We ran r2SCAN on CuAgSi<sub>2</sub>N<sub>2</sub>O<sub>2</sub> (Pm) and found that its avg. NN distance at the Si site (4 neighbors) is 1.677 Å.
We ran r2SCAN on K<sub>2</sub>CdSiS<sub>4</sub> (C2) and found that its avg. NN distance at the Si site (4 neighbors) is 2.136 Å.
We ran r2SCAN on MgSiN2 (Cm) and found that its avg. NN distance at the Si site (4 neighbors) is 1.773 Å.